Pt$_3$CrO$_8$ in P6$_3$mc by r²SCAN -> B$_0$ 145 GPa
Nb$_3$P in P4$_2$/n by r²SCAN -> B$_0$ 204 GPa
AgMg(SO$_4$)$_2$ in P2$_1$/c by r²SCAN -> B$_0$ 62 GPa
La6BiAs2P3 in C2/m by r²SCAN+rVV10 -> B$_0$ 70 GPa
SrRh2Si2 in Fddd by r²SCAN -> B$_0$ 111 GPa
hafnium nickel stannide half-Heusler by r²SCAN -> B$_0$ 138 GPa
Sr$_3$LaAs$_3$ in P2$_1$3 by r²SCAN+rVV10 -> B$_0$ 46 GPa
BaCu$_2$Si in R$\bar{3}$m by r²SCAN -> B$_0$ 64 GPa
H$_3$PO$_4$ (orthophosphoric acid) in P2$_1$/c by r²SCAN+rVV10 -> B$_0$ 20 GPa
Zr$_3$Rh$_4$Si$_4$ in Immm by r²SCAN -> B$_0$ 198 GPa
Y$_5$AuIn$_4$ in P4/mmm by r²SCAN -> B$_0$ 66 GPa
Sc$_2$ZrAgO in P4/mmm by r²SCAN -> B$_0$ 124 GPa